DFT results

Within r²SCAN on HSE06 geometries, Mg on B's site next to a vacancy of N in BN (F-43m) (charge +1, spin 1/2, about C3v symmetry, nucleus: N with 4 B at 1.48 to 1.61 Å, 1.48 Å from the atom with the most spin, mean of 3 alike) is found to have a quadrupole coupling eQVzz/h of ¹⁴N of -0.51 MHz and a net spin on the atom (in its Voronoi cell) of 0.020 electrons.
The Zr-Ge pair (ZrAl–GeAl) in wurtzite aluminium nitride (P6_3mc) (charge -1, spin 1/2, about Cs symmetry, nucleus: N with 3 Al at 1.85 to 1.89 Å and 1 Zr at 2.14 Å, 2.14 Å from the atom with the most spin, mean of 2 alike) was studied in r²SCAN on HSE06 geometries, where its quadrupole coupling eQVzz/h of ¹⁴N equals -0.81 MHz and its net spin on the atom (in its Voronoi cell) equals 0.043 electrons.
Within r²SCAN on HSE06 geometries, In on Ga's site next to a vacancy of Ga in wurtzite GaN (P63mc) (charge -2, spin 1/2, about Cs symmetry, nucleus: N with 3 Ga at 1.85 to 1.86 Å, 3.41 Å from the atom with the most spin, mean of 2 alike) is found to have a quadrupole coupling eQVzz/h of ¹⁴N of -2.09 MHz and a net spin on the atom (in its Voronoi cell) of 0.058 electrons.